DFT results

GaAlAsP (R3m)
functional: DFT (r2SCAN)
formation energy from the elements: -0.6 eV/atom